Calculations on LaNi₄Cu₈ in No. 139 with DFT-r2SCAN yield a plasma frequency of 3.56 eV, a rms Fermi velocity of 3.67 ×10⁵ m/s, a resistivity times mean free path of 15.1 ×10⁻¹⁶ Ω m², a lowest plasma frequency of 3.45 eV, a highest plasma frequency of 3.62 eV and a resistivity times mean free path along best axis of 15.0 ×10⁻¹⁶ Ω m².
Calculations on Ag₅Au₄Al₂ in No. 10 with DFT-r2SCAN yield a plasma frequency of 5.73 eV, a rms Fermi velocity of 9.25 ×10⁵ m/s, a resistivity times mean free path of 15.0 ×10⁻¹⁶ Ω m², a lowest plasma frequency of 5.23 eV, a highest plasma frequency of 6.13 eV and a resistivity times mean free path along best axis of 12.5 ×10⁻¹⁶ Ω m².
With r2SCAN+rVV10, we obtain for La4OsRhCl2 in P2/m a plasma frequency of 2.95 eV, a rms Fermi velocity of 4.82 ×10⁵ m/s, a resistivity times mean free path of 28.7 ×10⁻¹⁶ Ω m², a lowest plasma frequency of 1.09 eV, a highest plasma frequency of 3.58 eV and a resistivity times mean free path along best axis of 19.5 ×10⁻¹⁶ Ω m².
With DFT-r2SCAN, we obtain for ZrNb₂Mn₃ in No. 123 a plasma frequency of 4.54 eV, a rms Fermi velocity of 3.90 ×10⁵ m/s, a resistivity times mean free path of 9.94 ×10⁻¹⁶ Ω m², a lowest plasma frequency of 2.39 eV, a highest plasma frequency of 5.30 eV and a resistivity times mean free path along best axis of 7.39 ×10⁻¹⁶ Ω m².
Calculations on BaSrSb₂As₂ in No. 6 with r2SCAN+rVV10 yield a plasma frequency of 2.76 eV, a rms Fermi velocity of 5.56 ×10⁵ m/s, a resistivity times mean free path of 40.5 ×10⁻¹⁶ Ω m², a lowest plasma frequency of 1.06 eV, a highest plasma frequency of 3.93 eV and a resistivity times mean free path along best axis of 24.1 ×10⁻¹⁶ Ω m².
With DFT-r2SCAN, we obtain for Ta₄Nb in No. 87 a plasma frequency of 7.66 eV, a rms Fermi velocity of 5.64 ×10⁵ m/s, a resistivity times mean free path of 4.92 ×10⁻¹⁶ Ω m², a lowest plasma frequency of 7.39 eV, a highest plasma frequency of 8.17 eV and a resistivity times mean free path along best axis of 4.21 ×10⁻¹⁶ Ω m².
Calculations on TaNb₂W₃Mo₆ in No. 71 with DFT-r2SCAN yield a plasma frequency of 7.09 eV, a rms Fermi velocity of 7.91 ×10⁵ m/s, a resistivity times mean free path of 8.18 ×10⁻¹⁶ Ω m², a lowest plasma frequency of 6.99 eV, a highest plasma frequency of 7.20 eV and a resistivity times mean free path along best axis of 8.01 ×10⁻¹⁶ Ω m².
With DFT-r2SCAN, we obtain for Sr₂Ca₂Ni₃C₅ in No. 12 a plasma frequency of 1.38 eV, a rms Fermi velocity of 2.57 ×10⁵ m/s, a resistivity times mean free path of 69.9 ×10⁻¹⁶ Ω m², a lowest plasma frequency of 0.68 eV, a highest plasma frequency of 1.91 eV and a resistivity times mean free path along best axis of 39.4 ×10⁻¹⁶ Ω m².